Simulation summary

| formula | space group | functional | result |
|---|---|---|---|
| Ga2Sb2Te5Se | #1 | AM05 | m_e* 0.53 m₀ |
| MnCo5Ga4 | #123 | PBEsol+SOC | near-Fermi-level density of states (DOS, window half-width ≈ 0.2 eV) 0.594 states/eV per atom; largest single-site spin moment (m_max) 2.808 μ_B; highest atom-resolved orbital moment m_L in absolute value 0.028 μ_B |